At the HSE06 ΔSCF level, a Si atom (bonded to 4 O at 1.61 to 1.64 Å; 3.5 Å from the defect's centre; 2.4 Å into the amorphous SiO2 from the interface) at interstitial H (charge +1; 2.0 Å into the amorphous SiO2 from the interface) in a stack of amorphous ZrO2 film on amorphous SiO2 (remark: atoms' shifts narrowly missed their lab check; one small model of the interface; the frozen core made Si's shifts 12% too large in test molecules) shows an EB(Si 2p, with defect) − EB(Si 2p, same atom without defect) of 0.16 eV.
At the HSE06 ΔSCF level, a Si atom (bonded to 1 O at 1.62 Å and 3 Si at 2.32 to 2.35 Å; bonded to the added O; 4.7 Å into the Si from the Si/SiO2 interface at the channel's upper face) at interstitial O (charge 0; 3.5 Å into the Si from the Si/SiO2 interface at the channel's upper face) in a stack of HfO2/SiO2 on Si(001) (remark: atoms' shifts narrowly missed their lab check; one small model of the interface; the frozen core made Si's shifts 12% too large in test molecules) shows a Si 2p binding energy shift with respect to the average in the interior of defect-free silicon of 0.66 eV.
According to r2SCAN ΔSCF, Se on As's site next to Si on As's site in zinc-blende GaAs (F-43m) (charge 0, atom: Si with 4 Ga at 2.37 to 2.38 Å, part of the defect) (remark: such values missed their lab check; one k-point can split like atoms by about 0.3 eV; the frozen core may make Si's shifts 10 to 20% too large) has a Si 2p binding energy minus that of silicon substituting for gallium in charge state +1 of -2.72 eV, an initial-state component of the Si 2p XPS chemical shift, referenced to silicon substituting for gallium in the +1 charge state of -2.66 eV and a core-hole screening contribution to the Si 2p binding-energy shift with respect to substitutional Si_Ga with charge +1 of -0.06 eV.
According to PBEsol ΔSCF on HSE06 geometries, a Si atom (bonded to 3 O at 1.62 to 1.68 Å and 1 Si at 2.48 Å; 1.3 Å from the defect's centre; 3.9 Å into the amorphous SiO2 from the interface) at an O vacancy (charge 0; 5.1 Å into the amorphous SiO2 from the interface) in a stack of SiO2/Si3N4 (remark: atoms' shifts narrowly missed their lab check; one small model of the interface; the frozen core made Si's shifts 12% too large in test molecules) has an EB(Si 2p, with defect) − EB(Si 2p, same atom without defect) of -0.55 eV, a Si 2p binding-energy shift excluding final-state screening, vs. the same atom with no defect of -0.04 eV and a Si 2p ΔBE, final-state part (with defect minus without, same atom) of -0.51 eV.
At the r2SCAN ΔSCF on HSE06 geometries level, a Si atom (bonded to 1 O at 1.68 Å and 2 Si at 2.41 Å; 2.2 Å from the defect's centre; 0.2 Å into the Si from the interface) at an O vacancy with added 2 H (charge +2; 1.4 Å into the amorphous HfO2 from the interface) in a stack of HfO2 layer on the (001) surface of silicon (remark: atoms' shifts narrowly missed their lab check; one small model of the interface; the passivant doesn't stay bonded at the defect; the frozen core made Si's shifts 12% too large in test molecules) shows a Si 2p binding energy shift with respect to the average in the interior of defect-free silicon of 1.28 eV.
At the PBEsol ΔSCF on r2SCAN geometries level, a La-on-Hf substitution complexed with an O vacancy in HfO4Si (I4_1/amd, No. 141) (charge +1, atom: Si with 4 O at 1.60 to 1.75 Å, 2.5 Å from the defect) (remark: such values missed their lab check; the frozen core may make Si's shifts 10 to 20% too large) shows a Si 2p core-level binding energy shift from the defect-free crystal of 0.70 eV.
According to r2SCAN ΔSCF on HSE06 geometries, a Si atom (bonded to 4 C at 1.87 to 1.90 Å; 5.8 Å from the defect's centre; 6.4 Å into the 4H-SiC from the interface at the C face (000-1) of 4H-SiC) at interstitial H (charge +1; 4.5 Å into the 4H-SiC from the interface at the Si face (0001) of 4H-SiC) in a stack of SiO2 on the polar faces of 4H-SiC (model 3) (remark: atoms' shifts narrowly missed their lab check; one small model of the interface; the frozen core made Si's shifts 12% too large in test molecules) has an EB(Si 2p, with defect) − EB(Si 2p, same atom without defect) of 0.27 eV.
At the PBEsol ΔSCF on HSE06 geometries level, a Si atom (bonded to 1 H at 1.47 Å and 3 Si at 2.32 to 2.33 Å; bonded to the added H; 2.1 Å into the Si from the interface) at a Si vacancy with added 4 H (charge 0; 3.4 Å into the Si from the interface) in a stack of SiO2 on (001) silicon (model 3) (remark: atoms' shifts narrowly missed their lab check; one small model of the interface; the frozen core made Si's shifts 12% too large in test molecules) shows a Si 2p binding energy shift with respect to the average in the interior of defect-free silicon of -0.20 eV, an initial-state contribution to the Si 2p core-level shift relative to the mean line position inside the defect-free Si of -0.54 eV and a Si 2p XPS shift, screening part (ref. average peak position inside defect-free silicon) of 0.34 eV.